Simulation summary

| crystal | symmetry | theory | result |
|---|---|---|---|
| Cu2NiCrO4 | P2/m | r2SCAN+U | density 5.80 g/cm³; energy above competing phases 38 meV/atom; states at Fermi level 0.26 per eV per atom |
| AuInTe2 | Ibam | PBEsol | density 7.77 g/cm³ |
| NaClF2 | R-3m | r2SCAN+rVV10 | density 2.45 g/cm³; energy above competing phases 19 meV/atom; cohesive energy 2.84 eV/atom |
| NaGaS2 | I-42d | vdW-DF3-opt2 | density 2.87 g/cm³ |